{"formula": "Ag2CaGe2", "sg": "#139", "case": "-2% uniaxial strain parallel to [110]", "xc": "revTPSS", "mean density of states in a window of roughly ±0.2 eV centred on E_F [states/eV per atom]": 0.298}
{"formula": "Cr8Mo", "sg": "#139", "xc": "vdW-DF-cx", "remark": "doubtful: it includes the strain energy of another functional's geometry", "ΔE_f [eV/atom]": 0.05}
{"formula": "F6SrTi", "sg": "#166", "xc": "SevenNet-0 (machine-learned potential)", "second-order elastic constant C11 [GPa]": 67.69, "second-order elastic constant C12 [GPa]": 65.49, "second-order elastic constant C13 [GPa]": 35.72, "second-order elastic constant C33 [GPa]": 111.6, "second-order elastic constant C44 [GPa]": 11.69}
{"formula": "GaNbO4", "sg": "C2/m", "xc": "r2SCAN", "static dielectric constant κ": 15.1}
{"formula": "half-Heusler BiNiY", "sg": "#216", "case": "under 2 GPa pressure", "xc": "PET-MAD-S 1.6 (machine-learned potential)", "direction-averaged lattice contribution to the thermal conductivity at 300 K [W/m-K]": 7.649, "κ_l,avg (300 K, no isotope scattering) [W/m-K]": 7.725}
{"formula": "AlCOSc", "sg": "#186", "case": "-0.8% uniaxial strain parallel to [1-100]", "xc": "DD-RSH-CAM", "computed band gap [eV]": 2.38}
{"formula": "CoGe2", "sg": "#64", "case": "[001]–[100] shear strain: +3.6%", "xc": "r2SCAN", "mean density of states in a window of roughly ±0.4 eV centred on E_F [states/eV per atom]": 0.397, "energy relative to the unstrained structure [meV per atom]": 4.109, "shearing stress [GPa]": 2.591}
{"formula": "MoP2", "sg": "#36", "xc": "MACE-MPA-0 (machine-learned potential)", "atomic volume [Å³ per atom]": 14.3}
{"formula": "AsCd3ClI2", "sg": "#6", "xc": "EV93", "remark": "doubtful", "ε_∞ (isotropic average)": 5.038, "zero-frequency electronic refractive index (directional average)": 2.245}
{"formula": "NbPdGa", "sg": "P63/mmc", "xc": "LDA+SOC", "mean density of states in a window of roughly ±0.2 eV centred on E_F [states/eV per atom]": 0.607}
{"formula": "As2O3", "sg": "P31c", "case": "at 5 GPa", "xc": "mTASK", "computed band gap [eV]": 3.70, "expt.": "As2O3 (phase not stated) at ambient pressure: band gap 4.0 eV"}
{"formula": "Bi2O6SrZr", "sg": "#146", "case": "under 2 GPa pressure", "xc": "PBEsol", "computed band gap [eV]": 3.07}
{"formula": "CGe3Si2", "sg": "#119", "xc": "r2SCAN", "a-axis lattice constant [Å]": 3.697, "lattice parameter c [Å]": 15.81, "ρ_calc [g cm⁻³]": 4.395, "mean nearest-neighbour distance [Å]": 2.239, "minimum first-shell distance around Si [Å]": 2.340, "maximum first-shell Si–neighbour separation r_max [Å]": 2.347}
{"formula": "BCNa", "sg": "#194", "case": "under biaxial strain of +3% in the (0001) plane, other dimensions fixed", "xc": "r2SCAN", "mean nearest-neighbour distance [Å]": 2.001, "minimum first-shell distance around C [Å]": 1.669, "maximum first-shell C–neighbour separation r_max [Å]": 1.669}
{"formula": "BaCu4La", "sg": "#191", "xc": "rev-vdW-DF2", "remark": "doubtful", "mean density of states in a window of roughly ±0.2 eV centred on E_F [states/eV per atom]": 0.565}
{"formula": "ordered Mg0.5Cd0.25Zn0.25Se", "sg": "#38", "xc": "PBEsol", "remark": "without LO-TO splitting", "highest-frequency Γ mode without LO–TO splitting [cm⁻¹]": 297}